According to r2SCAN+rVV10, Sr<sub>3</sub>HgBr<sub>8</sub> in R-3m has a computed monolayer band gap of 2.63 eV, a computed smallest direct gap of the isolated layer of 2.69 eV and a computed monolayer band gap with spin-orbit coupling of 2.59 eV.
According to HSE06, La<sub>2</sub>GeAt<sub>2</sub> in P-3m1 has a computed monolayer band gap of 0.71 eV.
At the HSE06 level, GaSb<sub>3</sub>Se<sub>6</sub> in Cmc2<sub>1</sub> shows a computed monolayer band gap of 1.78 eV.
According to HSE06, MnGe<sub>3</sub>Br<sub>8</sub> in R-3m has a computed monolayer band gap of 3.35 eV.
According to HSE06, C<sub>9</sub>H<sub>4</sub>FeN<sub>2</sub>O<sub>4</sub> in P2<sub>1</sub>/c has a computed monolayer band gap of 3.14 eV.
According to r2SCAN+rVV10, Pd<sub>3</sub>V<sub>2</sub>S<sub>8</sub> in P-3m1 has a computed monolayer band gap of 1.99 eV and a computed smallest direct gap of the isolated layer of 2.00 eV.
According to HSE06, tin difluoride (SnF<sub>2</sub>) in P-3m1 has a computed monolayer band gap of 4.38 eV.
According to HSE06, CaAu<sub>2</sub>F<sub>12</sub> in C2 has a computed monolayer band gap of 4.43 eV.
At the HSE06 level, RbWOBr<sub>4</sub> in C2/m shows a computed monolayer band gap of 1.34 eV.
At the HSE06 level, C<sub>4</sub>H<sub>4</sub>ILiO<sub>5</sub> in P2<sub>1</sub>/c shows a computed monolayer band gap of 3.85 eV.
At the HSE06 level, Mn<sub>2</sub>RhO<sub>6</sub> in P-31m shows a computed monolayer band gap of 1.60 eV.
At the HSE06 level, Mg(ClO<sub>3</sub>)<sub>2</sub>·2H<sub>2</sub>O in P2<sub>1</sub>/c shows a computed monolayer band gap of 7.25 eV.
According to HSE06, titanium nitride fluoride (TiNF) in Pmmn has a computed monolayer band gap of 1.77 eV.
According to HSE06, PtSnF<sub>6</sub> in C2/m has a computed monolayer band gap of 3.76 eV.
According to r2SCAN+rVV10, ZnTi<sub>2</sub>Sn<sub>2</sub>O<sub>7</sub> in C2/c has a computed monolayer band gap of 3.95 eV, a computed smallest direct gap of the isolated layer of 3.96 eV and a computed monolayer band gap with spin-orbit coupling of 3.94 eV.
At the r2SCAN+rVV10 level, hafnium chloronitride (HfNCl) in R-3m shows a computed monolayer band gap of 2.66 eV, a computed smallest direct gap of the isolated layer of 2.88 eV and a computed monolayer band gap with spin-orbit coupling of 2.64 eV.